Calculated properties

TiYAl2O6 (P4/mmm); DFT (PBE); electronic density of states near the Fermi level (within about 0.2 eV) 0.305 states/eV per atom; spin polarization ratio near the Fermi energy 100 %; largest atomic spin magnetic moment 0.985 μ_B